Calculated properties

With DFT-LDA, we obtain for layered hexagonal phase of Zn0.67Mg0.33O with silicon on 2.08% of the cation sites and a compensating cation-vacancy concentration of 2.08% of those sites, constrained to stay flat (unstressed, disorder represented by a single Zn30Mg16SiO48 quasirandom cell) (remark: not checked against measurements) a lattice constant a of 3.408 Å and a lattice constant c of 4.278 Å. Calculations on layered hexagonal GaN co-doped with 12.5 cat% Li and 25 cat% Zr, held flat (unstressed, disorder represented by a single Ga30Zr12Li6N48 quasirandom cell) with DFT-LDA (remark: not checked against measurements) yield a lattice constant a of 3.428 Å and a lattice constant c of 4.554 Å. Calculations on a (100) superlattice of anatase TiO2 and HfO2 (2 and 2 cation planes in turn, stress-free, space group P2/c, the ideal anatase cell's axes) with GGA-PBEsol (remark: not checked against measurements; functionals give different space groups) yield a lattice constant a of 3.847 Å, a lattice constant b of 3.924 Å, a lattice constant c of 10.111 Å, a volume per formula unit of 38.16 Å³ and a largest deviation of a cell angle from 90° of 0.5 degrees. Calculations on B3-type GaN with cation-site occupancies of 8.33% Zn and 8.33% Sn (unstressed, disorder represented by a single Ga40Zn4Sn4N48 quasirandom cell) with DFT-LDA (remark: not checked against measurements) yield a lattice constant a of 4.499 Å. With HSE, we obtain for polar orthorhombic (Pca21) ZrO2 with Ca on 3.12% of the cation sites and W on 3.12% of the cation sites (unstressed, disorder represented by a single Zr30CaWO64 quasirandom cell) (remark: not checked against measurements) a lattice constant a of 5.278 Å, a lattice constant b of 5.061 Å and a lattice constant c of 5.090 Å. Calculations on orthorhombic elemental phosphorus in Cmce (black-P-type, axes ordered a < c < b) with rev-vdW-DF2 yield a lattice constant a of 3.330 Å, a lattice constant b of 10.510 Å and a lattice constant c of 4.356 Å. With r²SCAN+rVV10, we obtain for yttrium-doped rocksalt ZnO, dopant site fraction 4.17%, compensating cation-vacancy site fraction 2.08% (unstressed, disorder represented by a single Zn45Y2O48 quasirandom cell) (remark: not checked against measurements) a lattice constant a of 4.280 Å. Calculations on Zn/Ta-substituted CaTiO3 in the perovskite structure (1 Ti-site Zn and 2 Ti-site Ta per 8 f.u.) (lowest-energy config. found, stress = 0, SG P1, pseudocubic a ≤ b ≤ c) with DFT-LDA (remark: not checked against measurements) yield a lattice constant a of 3.788 Å, a lattice constant b of 3.806 Å, a lattice constant c of 3.819 Å, a volume per formula unit of 55.04 Å³, a mean bond angle at the anions that join octahedra of 150.9 degrees and a largest deviation of a cell angle from 90° of 1.6 degrees. With RPBE, we obtain for cubic barium difluoride in Fm-3m (C1 (fluorite) crystal structure) a lattice constant a of 6.359 Å. In experiments on it, a = 6.2 Å (cubic, 300 K). Calculations on polar orthorhombic (Pca21) Hf0.5Zr0.5O2 with Al on 6.25% of the cation sites and Ta on 6.25% of the cation sites ((001) film, 0% epitaxial strain, one Hf14Zr14Al2Ta2O64 SQS supercell) with DFT-LDA (remark: not checked against measurements) yield a lattice constant a of 5.193 Å, a lattice constant b of 4.958 Å and a lattice constant c of 4.990 Å. Calculations on polar orthorhombic (Pca21) Hf0.5Zr0.5O2 with Y on 6.25% of the cation sites and W on 3.12% of the cation sites (unstressed, disorder represented by a single Zr15Hf14Y2WO64 quasirandom cell) with DFT-LDA (remark: not checked against measurements) yield a lattice constant a of 5.207 Å, a lattice constant b of 5.011 Å and a lattice constant c of 5.029 Å. Calculations on perovskite SrZrO3 with 1 Cd for Sr in 8 formula units (stress-free, space group Pm, pseudocubic axes a ≤ b ≤ c) with GGA-PBEsol (remark: not checked against measurements) yield a lattice constant a of 4.067 Å, a lattice constant b of 4.076 Å, a lattice constant c of 4.082 Å, a volume per formula unit of 67.66 Å³, a mean bond angle at the anions that join octahedra of 153.1 degrees and a largest deviation of a cell angle from 90° of 0.5 degrees. Calculations on polar orthorhombic (Pca21) ZrO2 with Y on 6.25% of the cation sites and Mo on 3.12% of the cation sites (unstressed, disorder represented by a single Zr29Y2MoO64 quasirandom cell) with HSE (remark: not checked against measurements) yield a lattice constant a of 5.303 Å, a lattice constant b of 5.075 Å and a lattice constant c of 5.100 Å. Calculations on Ca-alloyed rock-salt BaO containing 2 Ca in place of Ba per 16 formula units (one quasi-random cell, stress-free, space group Fmmm, pseudocubic axes a ≤ b ≤ c) with r²SCAN+rVV10 (remark: not checked against measurements; its symmetry isn't settled) yield a lattice constant a of 5.436 Å, a lattice constant b of 5.438 Å, a lattice constant c of 5.438 Å, a volume per formula unit of 40.19 Å³ and a largest deviation of a cell angle from 90° of 0.3 degrees. With GGA-PBEsol, we obtain for zinc blende Al0.75Sc0.25N with Zn on 2.08% of the cation sites and Hf on 2.08% of the cation sites (stress-free, one quasi-random Al34Sc12HfZnN48 cell) (remark: not checked against measurements) a lattice constant a of 4.509 Å. Calculations on polar orthorhombic (Pca21) Hf0.5Zr0.5O2 with Ge on 3.12% of the cation sites and Ce on 3.12% of the cation sites (unstressed, disorder represented by a single Hf15Zr15GeCeO64 quasirandom cell) with GGA-PBEsol (remark: not checked against measurements) yield a lattice constant a of 5.258 Å, a lattice constant b of 5.038 Å and a lattice constant c of 5.065 Å.